Computed values

Y4Lu2WO12 (P-1) by GGA-PBEsol -> polycrystalline shear modulus in the Voigt-Reuss-Hill approximation 71.56 GPa, Hill-averaged Young's modulus 186.0 GPa, maximum zone-centre phonon frequency ω_max of the modelled cell 785.7 cm⁻¹, mixing energy relative to Y6WO12 and Lu6WO12 in the R-3 structure 0.121 meV/atom, VRH Poisson's ratio 0.300, longitudinal wave velocity of the polycrystalline aggregate 5.883 km s⁻¹
Ni3PdO4 (Fmmm) by PET-OMAD-S (machine-learned potential) -> polycrystalline shear modulus in the Voigt-Reuss-Hill approximation 49.33 GPa, Hill-averaged Young's modulus 136.1 GPa, maximum zone-centre phonon frequency ω_max of the modelled cell 648.8 cm⁻¹, mixing energy relative to PdO and NiO in the P42/mmc structure 9.502 meV/atom, VRH Poisson's ratio 0.380, longitudinal wave velocity of the polycrystalline aggregate 6.013 km s⁻¹
Al3AuCuNiY3 (P-6, #174) by PET-OMat-S (machine-learned potential) -> polycrystalline shear modulus in the Voigt-Reuss-Hill approximation 27.92 GPa, Hill-averaged Young's modulus 75.54 GPa, second-order elastic constant C11 126.9 GPa, second-order elastic constant C12 49.76 GPa, second-order elastic constant C13 81.74 GPa, second-order elastic constant C33 89.93 GPa
Ga2Al2PSbAs2 (Fmm2) by revPBE0+SOC -> polycrystalline shear modulus in the Voigt-Reuss-Hill approximation 43.84 GPa, Hill-averaged Young's modulus 108.8 GPa, maximum zone-centre phonon frequency ω_max of the modelled cell 410.3 cm⁻¹, mixing energy relative to Ga2Al2PAs3 and Ga2Al2PSb3 in the Fmm2 structure 11.04 meV/atom, VRH Poisson's ratio 0.241, estimated Vickers hardness (empirical correlation) 6.619 GPa
BiBr6Na2Tl (R3, #146) by PET-OMat-S (machine-learned potential) -> polycrystalline shear modulus in the Voigt-Reuss-Hill approximation 5.19 GPa, Hill-averaged Young's modulus 13.92 GPa, second-order elastic constant C11 21.39 GPa, second-order elastic constant C12 11.96 GPa, second-order elastic constant C13 11.09 GPa, second-order elastic constant C33 20.33 GPa
PtTa7 (I4/mmm, #139) by MACE-MPA-0 (machine-learned potential) -> polycrystalline shear modulus in the Voigt-Reuss-Hill approximation 64.33 GPa, Hill-averaged Young's modulus 177.3 GPa, second-order elastic constant C11 342.4 GPa, second-order elastic constant C12 183.9 GPa, second-order elastic constant C13 209.4 GPa, second-order elastic constant C33 290.8 GPa
Ba3AsCl3 (Pm-3m) by PET-OMAD-S (machine-learned potential) -> polycrystalline shear modulus in the Voigt-Reuss-Hill approximation 15.04 GPa, Hill-averaged Young's modulus 38.47 GPa, second-order elastic constant C11 70.97 GPa, second-order elastic constant C12 8.06 GPa, second-order elastic constant C44 8.71 GPa, VRH Poisson's ratio 0.279
BaPtGa (P-6m2) by PET-MAD-S 1.6 (machine-learned potential) -> polycrystalline shear modulus in the Voigt-Reuss-Hill approximation 21.23 GPa, Hill-averaged Young's modulus 57.11 GPa, second-order elastic constant C11 110.1 GPa, second-order elastic constant C12 71.38 GPa, second-order elastic constant C13 33.18 GPa, second-order elastic constant C33 79.75 GPa
HfNiPb (F-43m, #216) by PET-OMat-S (machine-learned potential) -> polycrystalline shear modulus in the Voigt-Reuss-Hill approximation 65.78 GPa, Hill-averaged Young's modulus 166.6 GPa, second-order elastic constant C11 221.5 GPa, second-order elastic constant C12 67.27 GPa, second-order elastic constant C44 59.15 GPa, VRH Poisson's ratio 0.266
NiAg2In4 (R-3m) by SevenNet-0 (machine-learned potential) -> polycrystalline shear modulus in the Voigt-Reuss-Hill approximation 11.16 GPa, Hill-averaged Young's modulus 31.50 GPa, second-order elastic constant C11 71.13 GPa, second-order elastic constant C12 56.67 GPa, second-order elastic constant C13 53.79 GPa, second-order elastic constant C33 65.66 GPa
Ru2GaAl (Fm-3m) by PET-OMAD-S (machine-learned potential) -> polycrystalline shear modulus in the Voigt-Reuss-Hill approximation 93.20 GPa, Hill-averaged Young's modulus 243.1 GPa, second-order elastic constant C11 295.0 GPa, second-order elastic constant C12 162.8 GPa, second-order elastic constant C44 117.3 GPa, VRH Poisson's ratio 0.304
CsKLi2Se2 (P4mm, #99) by MACE-MPA-0 (machine-learned potential) -> polycrystalline shear modulus in the Voigt-Reuss-Hill approximation 10.14 GPa, Hill-averaged Young's modulus 24.91 GPa, second-order elastic constant C11 41.55 GPa, second-order elastic constant C12 6.70 GPa, second-order elastic constant C13 9.62 GPa, second-order elastic constant C33 15.54 GPa
CuSe2Y (C2/m, #12) by r²SCAN -> polycrystalline shear modulus in the Voigt-Reuss-Hill approximation 27.18 GPa, Hill-averaged Young's modulus 70.16 GPa, VRH Poisson's ratio 0.291, longitudinal wave velocity of the polycrystalline aggregate 4.071 km s⁻¹, isotropic aggregate V_S 2.212 km s⁻¹
C3NbTiW (P3m1, #156) by PET-MAD-S 1.6 (machine-learned potential) -> polycrystalline shear modulus in the Voigt-Reuss-Hill approximation 65.73 GPa, Hill-averaged Young's modulus 177.6 GPa, second-order elastic constant C11 291.1 GPa, second-order elastic constant C12 162.9 GPa, second-order elastic constant C13 146.4 GPa, second-order elastic constant C33 292.3 GPa
TaCu (P-6m2) by MACE-MPA-0 (machine-learned potential) -> polycrystalline shear modulus in the Voigt-Reuss-Hill approximation 17.24 GPa, Hill-averaged Young's modulus 49.60 GPa, second-order elastic constant C11 178.0 GPa, second-order elastic constant C12 172.3 GPa, second-order elastic constant C13 71.30 GPa, second-order elastic constant C33 234.4 GPa
ordered InP0.6As0.4 (C2, #5) by GFN1-xTB (tight binding) -> polycrystalline shear modulus in the Voigt-Reuss-Hill approximation 19.48 GPa, Hill-averaged Young's modulus 52.84 GPa, VRH Poisson's ratio 0.356, estimated Vickers hardness (empirical correlation) 2.942 GPa, longitudinal wave velocity of the polycrystalline aggregate 4.177 km s⁻¹, isotropic aggregate V_S 1.973 km s⁻¹
Mg3CdO2S2 (C2) by GGA-PBEsol -> polycrystalline shear modulus in the Voigt-Reuss-Hill approximation 23.92 GPa, Hill-averaged Young's modulus 65.33 GPa, VRH Poisson's ratio 0.366, longitudinal wave velocity of the polycrystalline aggregate 5.761 km s⁻¹, isotropic aggregate V_S 2.649 km s⁻¹
Na2LiO9 (Imm2) by SevenNet-0 (machine-learned potential) (remark: doubtful: it relaxed to a cell whose proportions differ from the given one's by over 8%) -> polycrystalline shear modulus in the Voigt-Reuss-Hill approximation 6.22 GPa, Hill-averaged Young's modulus 17.22 GPa, maximum zone-centre phonon frequency ω_max of the modelled cell 928.0 cm⁻¹, VRH Poisson's ratio 0.384, longitudinal wave velocity of the polycrystalline aggregate 3.959 km s⁻¹, isotropic aggregate V_S 1.716 km s⁻¹
HfO8PbZr2 (I-42m, #121) by GGA-PBEsol -> polycrystalline shear modulus in the Voigt-Reuss-Hill approximation 50.80 GPa, Hill-averaged Young's modulus 139.6 GPa, second-order elastic constant C11 411.1 GPa, second-order elastic constant C12 130.8 GPa, second-order elastic constant C13 84.92 GPa, second-order elastic constant C33 275.5 GPa
RbCuTe (P-6m2) by PET-OMat-S (machine-learned potential) -> polycrystalline shear modulus in the Voigt-Reuss-Hill approximation 17.01 GPa, Hill-averaged Young's modulus 42.03 GPa, second-order elastic constant C11 70.59 GPa, second-order elastic constant C12 21.96 GPa, second-order elastic constant C13 8.58 GPa, second-order elastic constant C33 36.21 GPa
GePbS3SeSn2 (Pm, #6) by GGA-PBEsol -> polycrystalline shear modulus in the Voigt-Reuss-Hill approximation 19.19 GPa, Hill-averaged Young's modulus 50.64 GPa, maximum zone-centre phonon frequency ω_max of the modelled cell 226.8 cm⁻¹, mixing energy relative to Pb2Sn2S3Se and Ge2Sn2S3Se in the Pm structure 16.25 meV/atom, VRH Poisson's ratio 0.319, longitudinal wave velocity of the polycrystalline aggregate 3.494 km s⁻¹
ClCuO2Sr2 (R-3m, #166) by PET-MAD-S 1.6+D3(BJ) (machine-learned potential) -> polycrystalline shear modulus in the Voigt-Reuss-Hill approximation 20.54 GPa, Hill-averaged Young's modulus 55.03 GPa, second-order elastic constant C11 89.63 GPa, second-order elastic constant C12 46.66 GPa, second-order elastic constant C13 38.33 GPa, second-order elastic constant C33 89.30 GPa
RhSi2 (Fm-3m, #225) by PET-OMat-S (machine-learned potential) -> polycrystalline shear modulus in the Voigt-Reuss-Hill approximation 14.10 GPa, Hill-averaged Young's modulus 41.07 GPa, second-order elastic constant C11 171.7 GPa, second-order elastic constant C12 150.8 GPa, second-order elastic constant C44 17.22 GPa, VRH Poisson's ratio 0.457
CuGaLaPt (R3m, #160) by MACE-MPA-0 (machine-learned potential) -> polycrystalline shear modulus in the Voigt-Reuss-Hill approximation 25.51 GPa, Hill-averaged Young's modulus 67.95 GPa, second-order elastic constant C11 115.4 GPa, second-order elastic constant C12 52.88 GPa, second-order elastic constant C13 48.21 GPa, second-order elastic constant C33 85.51 GPa
ClF3Pt2Se2 (P1, #1) by rVV10 -> polycrystalline shear modulus in the Voigt-Reuss-Hill approximation 14.51 GPa, Hill-averaged Young's modulus 36.99 GPa, VRH Poisson's ratio 0.275
Ba2PdO4 (Cmmm) by GGA-PBEsol -> polycrystalline shear modulus in the Voigt-Reuss-Hill approximation 34.76 GPa, Hill-averaged Young's modulus 91.95 GPa, VRH Poisson's ratio 0.323, longitudinal wave velocity of the polycrystalline aggregate 4.921 km s⁻¹, isotropic aggregate V_S 2.518 km s⁻¹, θ_D from the mean sound velocity 313.3 K
PtRhRu4 (P-6m2, #187) by PET-MAD-S 1.6 (machine-learned potential) -> polycrystalline shear modulus in the Voigt-Reuss-Hill approximation 125.7 GPa, Hill-averaged Young's modulus 327.0 GPa, second-order elastic constant C11 463.3 GPa, second-order elastic constant C12 195.6 GPa, second-order elastic constant C13 164.6 GPa, second-order elastic constant C33 492.2 GPa
Al3Cu2Pt (Cmmm, #65) by MACE-MPA-0 (machine-learned potential) -> polycrystalline shear modulus in the Voigt-Reuss-Hill approximation 41.71 GPa, Hill-averaged Young's modulus 114.2 GPa, VRH Poisson's ratio 0.369, longitudinal wave velocity of the polycrystalline aggregate 4.974 km s⁻¹, isotropic aggregate V_S 2.266 km s⁻¹, θ_D from the mean sound velocity 317.5 K
Ag2Cl6InNa (R3, #146) by WC -> polycrystalline shear modulus in the Voigt-Reuss-Hill approximation 7.17 GPa, Hill-averaged Young's modulus 20.18 GPa, second-order elastic constant C11 53.72 GPa, second-order elastic constant C12 41.02 GPa, second-order elastic constant C13 29.11 GPa
AuMoTi2 (Fm-3m, #225) by MACE-MPA-0 (machine-learned potential) -> polycrystalline shear modulus in the Voigt-Reuss-Hill approximation 52.38 GPa, Hill-averaged Young's modulus 144.0 GPa, second-order elastic constant C11 244.7 GPa, second-order elastic constant C12 164.8 GPa, second-order elastic constant C44 62.79 GPa, VRH Poisson's ratio 0.375
B2NP (P-4m2, #115) by GGA-PBEsol -> polycrystalline shear modulus in the Voigt-Reuss-Hill approximation 215.0 GPa, Hill-averaged Young's modulus 492.7 GPa, second-order elastic constant C11 516.2 GPa, second-order elastic constant C12 39.71 GPa, second-order elastic constant C13 118.7 GPa
Na2Sb2Th (P-3m1, #164) by PET-OMat-S (machine-learned potential) -> polycrystalline shear modulus in the Voigt-Reuss-Hill approximation 18.99 GPa, Hill-averaged Young's modulus 47.94 GPa, second-order elastic constant C11 65.82 GPa, second-order elastic constant C12 21.30 GPa, second-order elastic constant C13 22.44 GPa, second-order elastic constant C33 43.79 GPa